{"compound": "GeSi3", "space_group": "P-4m2", "system": "Nb on Ge's site, an ordered alloy", "method": "r2SCAN with HSE06 band edges", "remark": "a charge may not be stable; this method missed its lab check on levels", "E_ZPL (hole capture, initial charge -1) [eV]": 0.52, "lattice relaxation energy for hole capture by the -1 charge state [eV]": 0.05, "spectral width of the emission at room temperature (h⁺ capture, initial q = -1) [eV]": 0.12}
{"compound": "γ-InSe", "space_group": "R3m", "system": "B on Se's site, on the 3a site with 3 In neighbours at a mean 2.65 Å", "method": "r2SCAN+rVV10 with HSE06 band edges", "zero-phonon line (ZPL) for electron capture at q = 0 [eV]": 0.77, "Franck–Condon relaxation energy on electron trapping by the 0 charge state [eV]": 0.28, "mean phonon energy ħω for electron capture at q = 0 [meV]": 25, "lower limit on the Huang–Rhys factor for electron capture by a center of charge 0": 11.3, "classical electron capture barrier for charge state 0 [eV]": 0.22, "spectral width of the emission at room temperature (e⁻ capture, initial q = 0) [eV]": 0.29}
{"compound": "magnesium aluminium oxide spinel", "system": "Al-site As", "method": "r2SCAN with HSE06 band edges", "E_ZPL (hole capture, initial charge +1) [eV]": 3.81, "lattice relaxation energy for hole capture by the +1 charge state [eV]": 1.88, "average phonon energy ⟨ħω⟩ for hole trapping at a defect of charge +1 [meV]": 69, "lower bound on the HR factor for hole capture at charge +1": 27.4, "classical barrier for nonradiative hole capture in charge state +1 [eV]": 0.50, "spectral width of the emission at room temperature (h⁺ capture, initial q = +1) [eV]": 0.91}
{"compound": "3R-moly disulfide", "system": "Cr at an interstitial site", "method": "r2SCAN+rVV10 with HSE06 band edges", "remark": "a lower state may be missing; a charge may not be stable", "zero-phonon line (ZPL) for electron capture at q = +2 [eV]": 1.19, "Franck–Condon relaxation energy on electron trapping by the +2 charge state [eV]": 0.04, "spectral width of the emission at room temperature (e⁻ capture, initial q = +2) [eV]": 0.11}